{"compound": "InTeS", "space_group": "Cmcm, #63", "method": "HSE06", "remark": "without LO-TO splitting", "top zone-centre optical mode [cm-1]": 251}
{"compound": "BiTeF", "space_group": "P6₃mc, #186", "method": "HSE06", "remark": "without LO-TO splitting", "top zone-centre optical mode [cm-1]": 220}